DFT results

perovskite SrTiO₃:Zn (1 Zn_Sr per 4 f.u.), stress-free, space group Pm, pseudocubic axes a ≤ b ≤ c
functional: PBEsol
remark: not checked against measurements; omits the quantum motion that keeps real SrTiO3 non-polar; includes local shifts around the defects
mean polar off-centring of titanium along the a axis: 0.066 Å
mean polar off-centring of titanium along the b axis: 0.000 Å
mean polar displacement Δ_Ti along c: 0.214 Å

periodic (001) heterostructure of alternating SrTiO₃ and BaZrO₃ perovskite layers, 1 and 1 cation planes in turn, stress-free, space group Pc, pseudocubic axes a ≤ b
functional: r²SCAN+rVV10
remark: not checked against measurements; omits the quantum motion that keeps real SrTiO3 non-polar
mean polar off-centring of titanium along the a axis: 0.141 Å
mean polar off-centring of titanium along the b axis: 0.141 Å
mean polar displacement Δ_Ti along c: 0.057 Å

oxygen-deficient Y-doped rutile TiO₂ (2 Ti-site Y and 1 O vacancy in 8 f.u.), minimum-energy arrangement among those tried, (110) film, biaxial in-plane strain = -2%, P1, ideal rutile coordinate system with a ≤ b
functional: LDA
remark: not checked against measurements; for one orientation of the dopants; undoped rutile TiO2 comes out much too soft; includes local shifts around the defects
mean polar off-centring of titanium along the a axis: 0.085 Å
mean polar off-centring of titanium along the b axis: 0.077 Å
mean polar displacement Δ_Ti along c: 0.006 Å

perovskite CaTiO₃ with 2 Y substituting for Ti and 1 O vacancy per 8 formula units, lowest-energy configuration found, zero stress, space group P1, pseudocubic axes with a ≤ b ≤ c
functional: r²SCAN+rVV10
remark: not checked against measurements; includes local shifts around the defects
mean polar off-centring of titanium along the a axis: 0.025 Å
mean polar off-centring of titanium along the b axis: 0.092 Å
mean polar displacement Δ_Ti along c: 0.094 Å

oxygen-deficient Al-doped rutile TiO₂ (2 Ti-site Al and 1 O vacancy in 16 f.u.), (110) film held at 50% of the full epitaxial strain for an IrO₂ substrate, most favorable configuration found, Cm (No. 8), ideal rutile coordinate system with a ≤ b
functional: LDA
remark: not checked against measurements; the rutile cell can't hold a distortion that may lower it; for one orientation of the dopants; undoped rutile TiO2 comes out much too soft; includes local shifts around the defects
mean polar off-centring of titanium along the a axis: 0.038 Å
mean polar off-centring of titanium along the b axis: 0.038 Å
mean polar displacement Δ_Ti along c: 0.075 Å

rutile-type TiO₂–HfO₂ superlattice with (101) interfaces, monoclinic Pc, 1:1 cation planes per period, zero-stress geometry, ideal rutile frame
functional: r²SCAN+rVV10
remark: not checked against measurements; undoped rutile TiO2 comes out much too soft
mean polar off-centring of titanium along the a axis: 0.123 Å
mean polar off-centring of titanium along the b axis: 0.000 Å
mean polar displacement Δ_Ti along c: 0.068 Å

rutile TiO₂ with 1 Ti replaced by Mg and 1 by W in a supercell of 8 formula units, most stable configuration found, cell and ions fully relaxed, P1 symmetry, ideal rutile axes (a ≤ b)
functional: PBEsol
remark: not checked against measurements; undoped rutile TiO2 comes out much too soft; includes local shifts around the defects
mean polar off-centring of titanium along the a axis: 0.018 Å
mean polar off-centring of titanium along the b axis: 0.011 Å
mean polar displacement Δ_Ti along c: 0.069 Å

a (001) superlattice of rutile TiO2 and SnO2, 3 and 3 cation planes in turn, stress-free, space group Amm2, the ideal rutile cell's axes a ≤ b
functional: PBEsol
remark: not checked against measurements; undoped rutile TiO2 comes out much too soft
mean polar off-centring of titanium along the a axis: 0.081 Å
mean polar off-centring of titanium along the b axis: 0.081 Å
mean polar displacement Δ_Ti along c: 0.000 Å